{"compound": "ScSb", "space_group": "#194", "method": "r2SCAN meta-GGA", "net magnetic moment [μB/atom]": 0.00}
{"compound": "Fe13Sn3", "space_group": "#221", "method": "r2SCAN meta-GGA", "largest atomic moment [μB]": 2.94, "magnetisation [T]": 1.86, "size of the spin polarisation at Fermi level [%]": 31, "lead of parallel spins over the best other order [meV per magnetic atom]": 108}
{"compound": "SrZr2VN5", "space_group": "#62", "method": "r2SCAN meta-GGA", "net magnetic moment [μB/atom]": 0.00}
{"compound": "FrWCl7", "space_group": "#19", "method": "r2SCAN meta-GGA", "density [g/cm³]": 4.09, "energy above competing phases [meV/atom]": 86}
{"compound": "Cd3IrO6", "space_group": "#206", "method": "r2SCAN meta-GGA", "net magnetic moment [μB/atom]": 0.00}
{"compound": "SrLa2Re4O12", "space_group": "#146", "method": "HSE06 hybrid DFT", "remark": "the magnetic order is undecided", "net magnetic moment [μB/atom]": 0.00}
{"compound": "In4WO5", "space_group": "#14", "method": "r2SCAN+rVV10", "volume [Å³/atom]": 16.8}
{"compound": "Cu2MgSiTe4", "space_group": "C2", "method": "r2SCAN+rVV10", "volume [Å³/atom]": 27.4}